DFT results

Task: estimate the HSE result for the Mg–Zn complex (Mg_Ga–Zn_Ga) in cubic GaP (charge -1, spin 1/2, about Cs symmetry, nucleus: P with 2 Ga at 2.32 Å, 1 Zn at 2.36 Å and 1 Mg at 2.52 Å, with the most spin) (remark: probably depends on the cell's size; the isotropic part lacks core polarization).
Answer: ³¹P Fermi contact hyperfine constant 61.0 MHz and b(³¹P) (A∥ = a + 2b) 117 MHz

Q: What does HSE give for the N–vacancy complex (N_P–V_In) in zinc blende InP in No. 216 (charge -2, spin 1/2, about Cs symmetry, nucleus: P with 4 In at 2.56 to 2.58 Å, 4.04 Å from the atom with the most spin) (remark: the isotropic part lacks core polarization)?
A: The ³¹P Fermi contact hyperfine constant is 33.1 MHz and the b(³¹P) (A∥ = a + 2b) is 14.5 MHz.